Simulation summary

1. chalcopyrite zinc tin arsenide (space group I-42d, tetragonal), substitutional Cd impurity at the Sn site (Cd<sub>Sn</sub>), site fraction 1/10: DFT-r2SCAN calculated widest band gap in the vicinity of the Fermi level 0.331 eV, calculated HOMO-LUMO energy gap ΔE<sub>HL</sub> 0.000 eV [measured: undoped ZnSnAs2 (I-42d): band gap = 0.73 eV]
2. tetragonal yttrium aluminum germanide YAlGe (space group I4/mmm, tetragonal), neutral Y vacancy (V<sub>Y</sub>), pure-element reservoirs, 30-atom supercell: PET-OMAD-S (machine-learned potential) E<sub>form</sub> 3.30 eV